N-for-O substitution with extra H near the interface of a-SiO2 capping a-InGaZnO4 (model 2), a-InGaZnO4 side of interface 1, d = 1.5 Å / HSE06 (remark: one site in one model; the passivant doesn't stay bonded at the defect; includes a wider rearrangement of the stack; an unsure charge correction; its depth differs with its charge; not checked against measurements) / binding energy (positive if bound) relative to a free H atom (charge +2 before and after): 4.06 eV